First-principles data

At the vdW-DF2 level, Nb8Fe (Fmmm) shows a density of states within about 0.2 eV of the Fermi energy of 1.000 states/eV per atom.
According to LDA, BaBi2 (P2_1/m) has a density of states within about 0.2 eV of the Fermi energy of 0.254 states/eV per atom.
At the optB88-vdW level, TiW4 (Fmmm) shows a density of states within about 0.2 eV of the Fermi energy of 0.699 states/eV per atom.
According to PBEsol, Au3Mg (I4/mmm) (+1% [001] uniaxial strain) has a density of states within about 0.2 eV of the Fermi energy of 0.301 states/eV per atom, a mean magnitude of the group velocity on the Fermi surface of 11.15 10⁵ m/s, a ΔE vs. the undeformed cell of 0.299 meV per atom and an axial stress under uniaxial loading (tensile positive) of 0.619 GPa.
At the HSE06 level, CrRu2Ir6 (C2/m) (+1.6% biaxial strain in the (001) plane) shows a density of states within about 0.2 eV of the Fermi energy of 0.683 states/eV per atom.
At the vdW-DF-cx level, V8CrRe (C2/m) shows a density of states within about 0.2 eV of the Fermi energy of 1.274 states/eV per atom.
According to r2SCAN, La2FeTe (R-3m) has a density of states within about 0.2 eV of the Fermi energy of 0.750 states/eV per atom, a mean magnitude of the group velocity on the Fermi surface of 2.912 10⁵ m/s, a degree of spin polarisation around EF of -14.18 %, a GH of 14.01 GPa, a Young's modulus E in the Hill approximation of 37.87 GPa and a single-crystal elastic constant C11 of 61.58 GPa.
At the r2SCAN+D3(BJ)-ATM level, In2Ga2AsSb3 (R-3m) (cell parameters taken from In2Ga2PSb3) (remark: doubtful) shows a density of states within about 0.2 eV of the Fermi energy of 0.493 states/eV per atom.
At the HISS level, UCo5Si3 (P4/mmm) (+1.5% biaxial strain in the (001) plane) shows a density of states within about 0.2 eV of the Fermi energy of 0.295 states/eV per atom, a degree of spin polarisation around EF of -11.30 % and a maximum site-projected spin moment of 2.153 Bohr magnetons.
According to HSE06, D022 VAl3 (I4/mmm) has a density of states within about 0.2 eV of the Fermi energy of 0.091 states/eV per atom.
At the PBEsol level, Ru4Cu (Immm) (biaxially strained by +2.4% in the (001) plane) shows a density of states within about 0.2 eV of the Fermi energy of 1.112 states/eV per atom, a ΔE vs. the undeformed cell of 26.29 meV per atom and a mean biaxial stress (tension positive) of 12.70 GPa.
At the r2SCAN level, Ti4InSnC2 (P-6m2) shows a density of states within about 0.2 eV of the Fermi energy of 0.358 states/eV per atom, a GH of 104.6 GPa, a Young's modulus E in the Hill approximation of 251.9 GPa, a single-crystal elastic constant C11 of 294.6 GPa, a single-crystal elastic constant C12 of 78.60 GPa and a single-crystal elastic constant C13 of 64.40 GPa.
According to AM05, TaRuCoCu (Pmmm) has a density of states within about 0.2 eV of the Fermi energy of 0.840 states/eV per atom, a mean magnitude of the group velocity on the Fermi surface of 2.438 10⁵ m/s, a degree of spin polarisation around EF of -47.74 % and a maximum site-projected spin moment of 0.492 Bohr magnetons.
According to PBEsol, NdPd2Pb2 (I4/mmm) (remark: not the ground state; doubtful: the run may have ended in a false, metastable or unconverged electronic or spin state) has a density of states within about 0.2 eV of the Fermi energy of 3.948 states/eV per atom and a degree of spin polarisation around EF of 83.92 %.
According to HSE12s, SrAu2In2 (P4/nmm) has a density of states within about 0.2 eV of the Fermi energy of 0.408 states/eV per atom.
At the PBEsol+D3(BJ)-ATM level, Nb2AlN (P63/mmc) (+2.4% biaxial strain in the (10-10) plane, other dimensions held) shows a density of states within about 0.2 eV of the Fermi energy of 0.303 states/eV per atom.
At the r2SCAN level, PbPtN (P4_2/mmc) shows a density of states within about 0.2 eV of the Fermi energy of 0.331 states/eV per atom.
At the MS1 level, CuO (R3m) shows a density of states within about 0.2 eV of the Fermi energy of 1.130 states/eV per atom.
At the HSE06 level, Hf5C4O (R-3m) shows a density of states within about 0.2 eV of the Fermi energy of 0.231 states/eV per atom.
At the r2SCAN level, In2AlSbAs2 (P-3m1) shows a density of states within about 0.2 eV of the Fermi energy of 0.410 states/eV per atom.
According to LDA, Ta2W3C2N3 (P3m1) has a density of states within about 0.2 eV of the Fermi energy of 0.212 states/eV per atom.
According to PBEsol, VIr3Ga2 (P4/mmm) (at 5 gigapascals) has a density of states within about 0.2 eV of the Fermi energy of 0.479 states/eV per atom, a GH of 114.0 GPa, a Young's modulus E in the Hill approximation of 301.6 GPa, a single-crystal elastic constant C12 of 140.4 GPa, a single-crystal elastic constant C13 of 233.5 GPa and a single-crystal elastic constant C33 of 349.0 GPa.
According to r2SCAN, Ba2Ag4InPb3 (P-4m2) has a density of states within about 0.2 eV of the Fermi energy of 0.492 states/eV per atom.
At the r2SCAN+rVV10 level, ZrTi2Pt (Ama2) shows a density of states within about 0.2 eV of the Fermi energy of 1.186 states/eV per atom.
According to PBEsol, Cr2TiTa2C5 (R3m) (remark: doubtful) has a density of states within about 0.2 eV of the Fermi energy of 0.644 states/eV per atom.
At the SCAN+rVV10 level, Lu2TeS (R3m) shows a density of states within about 0.2 eV of the Fermi energy of 0.145 states/eV per atom and an energy per atom referenced to the R-3m structure of -37.14 meV per atom.
According to PBEsol, Ru2Si (Fm-3m) has a density of states within about 0.2 eV of the Fermi energy of 1.107 states/eV per atom and a mean magnitude of the group velocity on the Fermi surface of 5.032 10⁵ m/s.
At the SOGGA level, Nb3FeCu (Fmmm) (cell parameters taken from Zr3FeCu) shows a density of states within about 0.2 eV of the Fermi energy of 1.295 states/eV per atom.
According to r2SCAN+rVV10, Mn2CrTe6 (C2/m) has a density of states within about 0.2 eV of the Fermi energy of 0.344 states/eV per atom, a degree of spin polarisation around EF of 48.62 % and a maximum site-projected spin moment of 3.524 Bohr magnetons.
At the r2SCAN level, Mn2Co3Au3 (Pmmm) (cell parameters taken from Mn2Pd3Au3) shows a density of states within about 0.2 eV of the Fermi energy of 0.528 states/eV per atom, a degree of spin polarisation around EF of -51.89 % and a maximum site-projected spin moment of 4.091 Bohr magnetons.
According to r2SCAN+rVV10, TiMn2Se6 (P-3m1) (at 2 gigapascals) has a density of states within about 0.2 eV of the Fermi energy of 0.307 states/eV per atom, a degree of spin polarisation around EF of 63.52 % and a maximum site-projected spin moment of 3.353 Bohr magnetons.
At the HSE06 level, Ba6MgPbO2 (Fm-3m) (+2% biaxial strain in the (001) plane, other dimensions held) shows a density of states within about 0.2 eV of the Fermi energy of 0.838 states/eV per atom, a ΔE vs. the undeformed cell of 5.573 meV per atom and a mean biaxial stress (tension positive) of 1.233 GPa.